Formula, Symmetry, Case, Functional, Calculated band gap [eV], expt.
NbOsK2O6, Fm-3m, -, r2SCAN+rVV10, 0.00, -
Ga2GeSb, Amm2, -, r2SCAN+rVV10, 0.00, -
Bi4Sn2GaAg, P21/m, -, r2SCAN+rVV10, 0.00, -
FeAgRb2Cl6, I4/m, -, r2SCAN+U+rVV10, 1.13, -
SnAgBr3, R3c, -, HSE06 hybrid DFT, 3.05, -
Mn3O2Te, Ibam, -, HSE06 hybrid DFT, 0.81, -
Ag2ZnSb, I4/mmm, -, r2SCAN+rVV10, 0.00, -
AgLa3O5, I4132, -, r2SCAN meta-GGA, 2.91, -
Nb3N, P6322, -, r2SCAN meta-GGA, 0.00, -
bismuth niobate (BiNbO4), P213, -, HSE06 hybrid DFT, 5.59, BiNbO4 (phase not stated): band gap = 2.6 eV
InRb7Ge8Te12, R3, -, HSE06 hybrid DFT, 1.49, -
Ti2PtO6, P21/c, -, r2SCAN meta-GGA, 0.89, -
Ca2Li3SbO6, C2/m, -, HSE06 hybrid DFT, 5.03, -
MoCu2Te4, I-42m, no spin, r2SCAN+rVV10, 0.49, -
PtBi2O6, P21/c, -, r2SCAN+rVV10, 0.21, -
InSc3Se6, P2/c, -, r2SCAN+rVV10, 0.54, -
PtWO4, Cmmm, -, B3LYP, 0.96, -
WMg3O6, P21/c, -, r2SCANh, 4.51, -
ZrOSe, P4/nmm, -, HSE06 hybrid DFT, 1.32, -
Cd2AlAsS2, Imm2, -, HSE06 hybrid DFT, 2.16, -
Mn3SbAs, P3m1, -, HSE06+D3, 0.37, -
CrPtZnO3, P3m1, -, r2SCAN+U, 0.00, -
Be2ZnTe3, I-4m2, -, r2SCAN+rVV10, 1.81, -
IrSrO4, P21/c, -, HSE06 hybrid DFT, 2.01, -
VNiF4, P-421m, -, r2SCAN+U, 1.32, -
TcNiO3, R-3, -, HSE06 hybrid DFT, 3.11, -
V2MnS3, R-3c, -, HSE06 hybrid DFT, 2.90, -
NaCuSn2F10·2H2O, P1, -, r2SCAN meta-GGA, 0.42, -
Zn2V2O7, P-1, -, r2SCAN meta-GGA, 2.45, -
Co2LaC2, P4/mbm, -, r2SCAN meta-GGA, 0.00, -
Ti3O12S2, Cccm, -, r2SCAN+U+rVV10, 2.97, -
Cr3FeO8, Cmmm, -, r2SCAN meta-GGA, 0.00, -